C10H8CoN6O4S2 (P-1) | r²SCAN+rVV10 | closest C–H contact distance 1.08 angstrom | closest C–N contact distance 1.18 angstrom | closest O–N contact distance 1.30 angstrom | closest C–S contact distance 1.61 angstrom | closest Co–N contact distance 2.00 angstrom